Computed values

[vdW-DF2] triclinic SnInAg8Au2 (P-1, No. 2) (remark: doubtful: it includes the strain energy of another functional's geometry): alloy formation enthalpy from the C2/m parent compounds AuAg4In and AuAg4Sn = 1.681 meV per atom